Calculated properties

With TM, we obtain for ordered Zr0.75Ti1.25Si [#6] (remark: doubtful: it includes the strain energy of another functional's geometry) a ΔH_mix relative to Zr2Si (I4/mcm) and Ti2Si (I4/mcm) of 45.21 meV per atom.